DD-r2SCAN gives a complex of a vacancy on the Ga sublattice and an In-on-Ga substitution (V_Ga–In_Ga) in β-gallium(III) oxide (#12) (energetically preferred configuration in each charge state) (remark: the supercell may bias an open shell's anisotropy; not checked against measurements) a dE_f/dε_∥ ((001) biaxial strain, tension positive, charge state -2, EF = E_VBM) of -13 meV/% and a strain coefficient of the formation energy for uniaxial stress along [100], tension positive, charge state q = -2, EF = VBM of -95 meV/%.
DD-r2SCAN predicts that a Pt-on-Si substitution (Pt_Si) in beta-silicon nitride (energetically preferred configuration in each charge state) (remark: the supercell may bias an open shell's anisotropy; not checked against measurements) has a dE_f/dε_∥ ((001) biaxial strain, tension positive, charge state +1, EF = E_VBM) of -150 meV/%, a strain derivative of the defect formation energy for uniaxial stress along [100] (tensile strain positive), charge state +1, EF at the VBM, minimum over defect orientations of -174 meV/% and a maximum strain derivative of the defect formation energy over orientations, uniaxial tension along [100], charge state +1, Fermi level at the VBM of 43 meV/%.
DD-r2SCAN predicts that an Os-on-Si substitution (Os_Si) in quartz (silicon dioxide) (#154) (energetically preferred configuration in each charge state) (remark: the supercell may bias an open shell's anisotropy; not checked against measurements) has a dE_f/dε_∥ ((001) biaxial strain, tension positive, charge state +1, EF = E_VBM) of 19 meV/%, a strain derivative of the defect formation energy for uniaxial stress along [100] (tensile strain positive), charge state +1, EF at the VBM, minimum over defect orientations of -3 meV/% and a maximum strain derivative of the defect formation energy over orientations, uniaxial tension along [100], charge state +1, Fermi level at the VBM of 13 meV/%.
HSE06 gives a Ta-on-Al substitution (Ta_Al) in corundum (aluminum oxide) (energetically preferred configuration in each charge state) (remark: the supercell may bias an open shell's anisotropy; not checked against measurements) a biaxial strain coefficient of the formation energy, (001) plane, tensile strain positive, charge state q = 0 of -282 meV/% and a strain coefficient of the formation energy for uniaxial stress along [100], tension positive, charge state q = 0 of -99 meV/%.
HSE06 predicts that a complex of the Li interstitial and a N-on-O substitution (Li_i–N_O) in m-hafnia (energetically preferred configuration in each charge state) (remark: the pair may not be bound; the supercell may bias an open shell's anisotropy; not checked against measurements) has a dE_f/dε_∥ ((001) biaxial strain, tension positive, charge state +3, EF = E_VBM) of -66 meV/% and a strain coefficient of the formation energy for uniaxial stress along [100], tension positive, charge state q = +3, EF = VBM of 16 meV/%.